First-principles data

| Formula | System | Method | Result |
|---|---|---|---|
| alpha-gallium nitride | S_N–Mg_Ga complex, charge state 0 | r2SCAN | average Bader charge of 3 N atoms 2.4 Å from the defect center -1.73 e; average Bader charge of 3 Ga atoms 2.9 Å from the defect center 1.55 e; average Bader charge of 4 Ga atoms 3.3 Å from the defect center 1.62 e; average Bader charge of 3 Ga atoms 3.8 Å from the defect center 1.60 e; q_Bader(N) for one atom 3.9 Å from the defect center -1.65 e; q_Bader(Ga) for one atom 4.5 Å from the defect center 1.63 e |
| wurtzite aluminum nitride | Hf_Al–Ga_Al complex, charge +1, atom: N with 2 Al at 1.90 Å, 1 Ga at 1.97 Å and 1 Hf at 2.04 Å, 2.0 Å from the defect | r2SCAN | ground-state Bader charge of N -2.02 e; Bader charge difference Δq of N (defective minus pristine crystal) 0.39 e |